First-principles data

monoclinic TiV(PO4)2 (C2/m, monoclinic) by r2SCAN+U → volume 11.0 Å^3/atom